Simulation summary

At the HSE06 level, TiO2 (titania) in P4_2/n, no. 86 shows a calculated energy gap of 5.09 eV. In experiments on TiO2 (phase not stated), the band gap is 3.0 eV (298 K).